Sn_Si in WSi2(112) (tetragonal phase, Si termination, depth 4.4 Å) by RPBE on rescaled rev-vdW-DF2 geometries (remark: the same calculation in rev-vdW-DF2 missed its lab check on pure metals) => substitutional energy of Sn at the Si site (reference states: crystalline α-Sn and Si) 2.18 eV
S in place of one W atom 4.4 Å below the W(110) surface by RPBE on rescaled rev-vdW-DF2 geometries (remark: the same calculation in rev-vdW-DF2 missed its lab check on pure metals) => formation energy of substitutional S on the W site relative to H2S(g) − H2(g) and W(s) 2.79 eV
W-doped Ta(110) (one substitutional dopant, site 4.6 Å below the surface) by rev-vdW-DF2 (remark: this method missed its lab check on pure metals) => substitution energy of W for Ta relative to bulk W and bulk Ta -0.22 eV
one F atom filling a single Ir vacancy 3.5 Å beneath the Si-terminated (011) facet of IrSi, b < a < c setting, F relaxes off-site by RPBE on rescaled rev-vdW-DF2 geometries (remark: the same calculation in rev-vdW-DF2 missed its lab check on pure metals) => E_f(F_Ir) vs. HF(g) − 0.5 H2(g) and solid Ir 2.75 eV